With optB88-vdW//rev-vdW-DF2, we obtain for the reaction C2H5* → C2H4* + H* on Si-terminated HfSi(210) (axes b < c < a) (remark: not checked against measurements) a surface reaction energy ΔE, each adsorbate in its own cell of 0.14 eV.
With optB88-vdW//rev-vdW-DF2, we obtain for C2H5* → C2H4* + H* on Rh(100) (remark: not checked against measurements) a surface reaction energy ΔE, each adsorbate in its own cell of -0.41 eV.
With HSE06-D3(BJ)//r2SCAN+rVV10 with a CCSD(T) cluster correction, we obtain for the reaction O-GeI3* + H → O-GeI2* + HI (ligand's removal by a hydrogen atom; following O-H* + GeI4 → O-GeI3* + HI; the grafted Ge is bonded to one O of the surface) on α-cristobalite SiO2(101) with 4.9 single silanols per nm² (1.63 nm² cell) (remark: not checked against measurements) an E(separated products) − E(separated reactants) of -0.50 eV, an energy of the adsorbed products relative to the separated reactants, prior to desorption of -0.91 eV and a desorption energy of the gas-phase product of 0.41 eV.
Calculations on the reaction Si-C + CH3OH → Si-OCH3 + H-C of one molecule with one Si-C bond in organosilicate glass (SiCOH) with 25% of its bridges as Si-CH2-Si (Si32C16O48H32 model) (one typical bond, r = 1.88 Å, θ(Si–C–X) = 107°/108°/118°, nearest neighbors of attacked Si: 2 O and 2 C, of leaving C: 2 H and 2 Si) with r2SCAN+rVV10 (remark: this method missed its lab check on reaction energies; the glass is a bond-switching model) yield an energy of reaction from the separated gas molecule and glass, negative when energetically favored of -0.54 eV.
Calculations on the reaction Cu(CH3)* + H* → Cu* + CH4* on Al/Cu-terminated η2-CuAl(001) (axes b < c < a) with RPBE//rev-vdW-DF2 (remark: this method puts whole depositions too far uphill) yield a surface reaction energy ΔE, each adsorbate in its own cell of -0.07 eV.
Calculations on the reaction W-O + HF → W-F + H-O of one molecule with one W-O bond in a-WO3 (at one typical W–O bond of length 1.69 Å, with 6 O on the attacked W and 1 W on the leaving O) with rev-vdW-DF2 on r2SCAN+rVV10 geometries (remark: the same calculation in r2SCAN+rVV10 missed its lab check on reaction energies; a learned potential made the glass; its cells are open ones, with large voids; the search is unsure in glasses with a metal; the attacked bond doesn't fully break) yield an energy of reaction from the separated gas molecule and glass, negative when energetically favored of -0.07 eV.
With optB88-vdW//rev-vdW-DF2, we obtain for the step MoO2Br2* + SiI3* → MoO2Br* + SiBrI3* on the Si-terminated (10-11) facet of hexagonal MoSi2 (remark: this method puts whole depositions too far uphill; the surface itself rearranges; an adsorbate has partly split) a surface reaction energy ΔE, each adsorbate in its own cell of 0.85 eV.
Calculations on the reaction Ni(CH3CH(CH3)NCHCHNC(CH3)CH3)(iPr-dad)* → Ni(iPr-dad)* + CH3CH(CH3)NCHCHNC(CH3)CH3* on Ni(111) (iPr-dad: 1,4-diisopropyl-1,4-diazabutadiene) with rev-vdW-DF2 (remark: this method puts whole depositions too far uphill; close to its periodic image, so may depend on the cell's size) yield a surface reaction energy ΔE, each adsorbate in its own cell of -0.05 eV.
Calculations on the dissociation of adsorbed NiCl2 into adsorbed NiCl and Cl on Ni/Si-terminated NiSi(111) with 2.6 preadsorbed H atoms per nm² (A = 1.16 nm²) with r2SCAN+rVV10//rev-vdW-DF2 (remark: this method puts whole depositions too far uphill; the layer rearranges into a higher form than its reference, and a lower one may exist; it may split as it lands) yield a surface reaction energy ΔE, each adsorbate in its own cell of -0.20 eV.
With optB88-vdW//rev-vdW-DF2, we obtain for the reaction H2* → 2 H* on Si-terminated PtSi(011) (axes b < a < c) precovered with 5.1 H per nm² (A = 1.58 nm²) (remark: not checked against measurements) a surface reaction energy ΔE, each adsorbate in its own cell of 0.27 eV.
Calculations on the elementary step *EtCp → *cyclo[C(CH2CH2)CHCHCHCH] + *H over Ir(100) with RPBE//rev-vdW-DF2 (remark: not checked against measurements) yield a surface reaction energy ΔE, each adsorbate in its own cell of -0.10 eV.
Calculations on CH3CH2CH2(ads) → CH3CH2CH(ads) + H(ads) on Al-terminated Ni2Al3(10-11) with rev-vdW-DF2 (remark: not checked against measurements) yield a surface reaction energy ΔE, each adsorbate in its own cell of -0.01 eV.